Simulation summary

- Ca$_2$PdPt$_5$Al$_4$ (space group Cmmm): vdW-DF-cx (remark: doubtful) density of states within about 0.4 eV of the Fermi energy 0.261 states/eV per atom
- HfZrTi$_2$Si$_8$ (space group Pm), -0.8% biaxial strain in the (100) plane: PBEsol volume 15 Å³/atom
- W5CoRu5Pt (space group Imm2): SevenNet-l3i5 (machine-learned potential) VRH shear modulus G 76.32 GPa, E$_{VRH}$ 210.1 GPa, Poisson's ratio ν$_H$ in the Hill approximation 0.377, longitudinal sound velocity v$_l$ (polycrystalline) 4.953 km s⁻¹, polycrystalline transverse sound velocity 2.204 km s⁻¹, Debye temperature from elastic constants 301.7 K
- TiCo$_6$Pt$_5$ (space group Cmmm), on the lattice of TiCo6Al5: r2SCAN (remark: doubtful) density of states within about 0.4 eV of the Fermi energy 0.895 states/eV per atom, spin polarization P close to the Fermi level -64.81 %, largest atomic spin magnetic moment 1.845 Bohr magnetons